Computed values

When In₅GaAs₂Sb₄ in Cm (+1% biaxial (010) strain at constant perpendicular cell length) is calculated with r²SCAN, the mean distance to the nearest neighbour is 2.694 Å, the shortest distance from As to its first shell of neighbours is 2.513 Å and the longest distance from As to its first shell of neighbours is 2.724 Å.

When Ga5Al3Bi8 in Amm2 (on the lattice of Ga5Al3Sb8) is calculated with r²SCAN, the mean distance to the nearest neighbour is 2.663 Å and the mean distance from the Bi site to its 4 nearest neighbours is 2.665 Å.

When Ca₂TiO₃F₂ in P4/nmm (cell parameters taken from Sr₂TiO₃F₂) is calculated with HSE, the mean distance to the nearest neighbour is 2.121 Å and the mean distance from the Ca site to its first shell of neighbours is 2.509 Å.

When Mg2CdBN3 in P63/mmc (on the lattice of Mg2ZnBN3) is calculated with GGA-PBEsol, the mean distance to the nearest neighbour is 1.739 Å and the mean distance from the Cd site to its 3 nearest neighbours is 1.984 Å.

We ran r²SCAN on 21R-carborundum (applied [1-100]–[11-20] shear of +4.5%) and found that its mean distance to the nearest neighbour is 1.869 Å, its shortest distance from Si to its first shell of neighbours is 1.868 Å and its longest distance from Si to its first shell of neighbours is 1.904 Å.

When CdZnSSe in R3m (applied [1-100]–[0001] shear of +2.25%) is calculated with r²SCAN, the mean distance to the nearest neighbour is 2.437 Å, the shortest distance from S to its first shell of neighbours is 2.322 Å and the longest distance from S to its first shell of neighbours is 2.524 Å.

We ran r²SCAN on Cd2Zn4S5Te in P3 (on the lattice of Mg2Zn4S5Te) and found that its mean distance to the nearest neighbour is 2.369 Å and its mean distance from the Cd site to its first shell of neighbours is 2.511 Å.

We ran GGA-PBEsol on WV₃O₈ in P2/m (applied [010]–[001] shear of +1.2%) and found that its mean distance to the nearest neighbour is 1.907 Å, its shortest distance from W to its first shell of neighbours is 1.915 Å and its longest distance from W to its first shell of neighbours is 2.005 Å.

When cadmium aluminum selenide in I-4 (cell parameters taken from CdAl₂S₄) is calculated with r²SCAN, the mean distance to the nearest neighbour is 2.378 Å and the mean distance from the Se site to its 3 nearest neighbours is 2.426 Å.

When Rb3VTe4 in I-43m (on the lattice of K3VTe4) is calculated with HSE, the mean distance to the nearest neighbour is 2.859 Å and the mean distance from the Rb site to its 4 nearest neighbours is 3.479 Å.

When CsCoS₂ in R3m (cell parameters taken from CsIrS₂) is calculated with r²SCAN, the mean distance to the nearest neighbour is 2.650 Å and the mean distance from the Co site to its 6 nearest neighbours is 2.410 Å.

We ran r²SCAN on Ru₄Mo₃ in I4/mmm (cell parameters taken from W₄Mo₃) and found that its mean distance to the nearest neighbour is 2.611 Å and its mean distance from the Ru site to its 8 nearest neighbours is 2.786 Å.

We ran HSE06+D3 on elemental sulfur in P3₂21 (+4.5% biaxial (11-20) strain at constant perpendicular cell length) and found that its mean distance to the nearest neighbour is 2.063 Å, its shortest distance from S to its first shell of neighbours is 2.061 Å and its longest distance from S to its first shell of neighbours is 2.065 Å.

When BaCaN₄ in C2 (applied [001]–[010] shear of +3%) is calculated with r²SCAN, the mean distance to the nearest neighbour is 1.643 Å, the shortest distance from Ba to its first shell of neighbours is 2.590 Å and the longest distance from Ba to its first shell of neighbours is 3.039 Å.

When SrAg₂Pb₂ in P4/nmm (cell parameters taken from SrAg₂Sn₂) is calculated with r²SCAN, the mean distance to the nearest neighbour is 2.910 Å and the mean distance from the Pb site to its first shell of neighbours is 2.808 Å.

We ran r²SCAN on TiCo₃ in R-3m (cell parameters taken from WCo₃) (remark: doubtful) and found that its mean distance to the nearest neighbour is 2.466 Å and its mean distance from the Ti site to its 12 nearest neighbours is 2.535 Å.